Measurements on AgSbTe2 (Fm-3m) find a density of 7.12 g/cm³ (composition possibly Ag19Sb29Te52). AgSbTe2 in R-3m was studied in r2SCAN, where its density equals 7.09 g/cm³, its energy above competing phases equals 17 meV/atom, its cohesive energy equals 2.59 eV/atom and its states at Fermi level equals 0.222 per eV per atom. monoclinic TlLuTa2O8 in C2 was studied in r2SCAN, where its density equals 9.93 g/cm³, its energy above competing phases equals 39 meV/atom and its cohesive energy equals 6.56 eV/atom.